{"formula": "LaIrGa5", "sg": "P4/mmm", "xc": "r²SCAN", "absorption cross section per unit volume of a small sphere in water from 400 to 700 nm [μm²/μm³]": 16, "absorption cross section per unit volume of a small sphere in water from 700 to 1350 nm [μm²/μm³]": 5.1}
{"formula": "LaIrGeO", "sg": "P4/nmm", "xc": "r²SCAN", "La–O nearest-neighbor distance [Å]": 2.38, "Ir–Ge nearest-neighbor distance [Å]": 2.45}
{"formula": "CaScSi2", "sg": "Amm2", "xc": "r²SCAN", "absorptive part ε2 of the interband dielectric function averaged from 800 to 2500 nm": 16}
{"formula": "Ba6Pt2P", "sg": "C2/m", "xc": "r2SCAN+rVV10", "⟨q_Bader⟩(Ba) [e]": 0.90, "⟨q_Bader⟩(Pt) [e]": -1.76, "⟨q_Bader⟩(P) [e]": -1.88}